When PtNiCuAl₂ (P3m1) is calculated with PBE (remark: doubtful: it includes the strain energy of another functional's geometry), the E_form is -0.52 eV atom⁻¹.
We ran PBEsol on La₃Pt₃In₂Ga (Amm2) and found that its E_form is -0.99 eV atom⁻¹.
We ran PBEsol on Pt₂Li₃AgH₄ (C2) and found that its E_form is -0.35 eV atom⁻¹.
We ran PW91 on Pd₄Al₃Ge (R3) (remark: doubtful: it includes the strain energy of another functional's geometry) and found that its E_form is -0.76 eV atom⁻¹.